OFR2 run on ordered ZrTe0.75Se1.25 in Cm (remark: doubtful: it includes the strain energy of another functional's geometry) finished: energy relative to the composition-weighted average of ZrTe2 and ZrSe2 in their P-3m1 forms = 9.516 meV per atom